Ba4Sb2N (I4/mmm) by r2SCAN+rVV10 → colour CIELAB (L*) 63, colour CIELAB (a*) -6, colour CIELAB (b*) 0.00, colour CIELAB (C*) 6
Y3Bi2Se (Immm) by r2SCAN+rVV10 → colour CIELAB (L*) 67, colour CIELAB (a*) -3, colour CIELAB (b*) 0.00, colour CIELAB (C*) 3
BaAu3Si2 (C2/m) by r2SCAN → colour CIELAB (L*) 76, colour CIELAB (a*) 3, colour CIELAB (b*) 8, colour CIELAB (C*) 9
PuPt5 (F-43m) by r2SCAN → colour CIELAB (L*) 82, colour CIELAB (a*) -1, colour CIELAB (b*) 2, colour CIELAB (C*) 2
Ba2IrAgN (P4/mmm) by r2SCAN+rVV10 → colour CIELAB (L*) 73, colour CIELAB (a*) 0.00, colour CIELAB (b*) 2, colour CIELAB (C*) 2
Mn2RuN (R3m) by r2SCAN → colour CIELAB (L*) 81, colour CIELAB (a*) 0.00, colour CIELAB (b*) 0.00, colour CIELAB (C*) 1
Sc2Co2Sn (Cmmm) by r2SCAN → colour CIELAB (L*) 77, colour CIELAB (a*) 0.00, colour CIELAB (b*) 2, colour CIELAB (C*) 2
Zr2AuGa (P4/mmm) by r2SCAN → colour CIELAB (L*) 78, colour CIELAB (a*) -1, colour CIELAB (b*) 7, colour CIELAB (C*) 7
ZrP2 (Pnma) by r2SCAN → colour CIELAB (L*) 74, colour CIELAB (a*) 0.00, colour CIELAB (b*) -3, colour CIELAB (C*) 3
Au6InSn (P4/mmm) by r2SCAN → colour CIELAB (L*) 88, colour CIELAB (a*) 3, colour CIELAB (b*) 10, colour CIELAB (C*) 10
Lu4PdGa12 (Im-3m) by r2SCAN → colour CIELAB (L*) 83, colour CIELAB (a*) 1, colour CIELAB (b*) -2, colour CIELAB (C*) 2
ordered Mg0.4Zn0.6 (Fdd2) by r2SCAN → colour CIELAB (L*) 94, colour CIELAB (a*) 0.00, colour CIELAB (b*) 1, colour CIELAB (C*) 1
ScNi4P3 (P4/mmm) by r2SCAN → colour CIELAB (L*) 73, colour CIELAB (a*) -2, colour CIELAB (b*) -2, colour CIELAB (C*) 3
Ti3SiN (Cmcm) by r2SCAN → colour CIELAB (L*) 75, colour CIELAB (a*) 3, colour CIELAB (b*) 3, colour CIELAB (C*) 4
Y4ZnGa3 (P4/mmm) by r2SCAN → colour CIELAB (L*) 82, colour CIELAB (a*) 1, colour CIELAB (b*) -1, colour CIELAB (C*) 1
B20 PtGa by r2SCAN → colour CIELAB (L*) 77, colour CIELAB (a*) -7, colour CIELAB (b*) 0.00, colour CIELAB (C*) 7